Computed values

tetragonal RaU2O7 (space group I4_1/amd) / DFT-r2SCAN / main component Vzz of the EFG tensor at Ra 4.15 ×10²¹ V/m² / η of the EFG at Ra 0.00 / main component Vzz of the EFG tensor at U -86.5 ×10²¹ V/m² / η of the EFG at U 0.17
orthorhombic YPb2 (space group Cmcm) / DFT-r2SCAN / R(450 nm) 56 % / R(550 nm) 57 % / R(633 nm) 61 % / R(650 nm) 63 %